Within r2SCAN, on the structure from r2SCAN, of the electrons alone, at long wavelengths, CuVMo3S8 (Pnma) is found to have a refractive index in r2SCAN of 3.613 and a birefringence in r2SCAN of 1.306.